DFT results

Q: What does r²SCAN give for an O atom (bonded to 2 Ga and 1 Zn at 1.85 to 1.96 Å) in reduced-density amorphous InGaZnO4 (ρ = 5.53 g cm⁻³) (no defects, quench #4) (remark: such values missed their lab check; a learned potential made the glass)?
A: The ¹⁷O quadrupole coupling constant (C_Q) is 5.20 MHz and the quadrupolar asymmetry parameter η_Q is 0.47.